DFT results

| Compound | Space group | System | Method | Result |
|---|---|---|---|---|
| Br1 Cl1 Cs1 Li1 O8 | R3m | - | MACE-MPA-0+D3(BJ) (machine-learned potential) | single-crystal elastic constant C44 6.47 GPa; Poisson's ratio (Voigt–Reuss–Hill average) 0.352; longitudinal sound speed in the polycrystalline material 2.764 km s⁻¹; vt (polycrystal) 1.321 km s⁻¹; Debye temperature ΘD from the average sound velocity 171.7 K |
| Ag4C4N4Te3S | Pm | +4.5% biaxial strain in the (001) plane | evGW0@r²SCAN | calculated band gap 3.06 eV |